Simulation summary

intermetallic CeLaFe2Pb2 (No. 99); PET-OMat-S (machine-learned potential); minimum optical phonon frequency ω_min at the Γ point (imaginary modes negative) 28.72 cm⁻¹
Ba3EuSi8 (Cmmm); SevenNet-l3i5 (machine-learned potential); minimum optical phonon frequency ω_min at the Γ point (imaginary modes negative) -54.92 cm⁻¹
Al5PAs4 (R3m); GFN1-xTB (tight binding); minimum optical phonon frequency ω_min at the Γ point (imaginary modes negative) 39.25 cm⁻¹
NbTaLiKO6 (No. 146); SevenNet-0 (machine-learned potential); minimum optical phonon frequency ω_min at the Γ point (imaginary modes negative) 38.09 cm⁻¹
CuO (copper monoxide), sheet; DFT (LDA); minimum optical phonon frequency ω_min at the Γ point (imaginary modes negative) 54.70 cm⁻¹
intermetallic CaLi2 (No. 139); PET-OMat-S (machine-learned potential); minimum optical phonon frequency ω_min at the Γ point (imaginary modes negative) 162.1 cm⁻¹
lanthanum scandium aluminum oxide (LaScAl2O6) (No. 44), P = 4.5 GPa; DFT (PBEsol); minimum optical phonon frequency ω_min at the Γ point (imaginary modes negative) -128.5 cm⁻¹; mean electronic dielectric constant ε∞ 4.629; polarization-averaged long-wavelength refractive index 2.151
Ge2PBr, sheet; DFT (PBEsol); minimum optical phonon frequency ω_min at the Γ point (imaginary modes negative) 42.62 cm⁻¹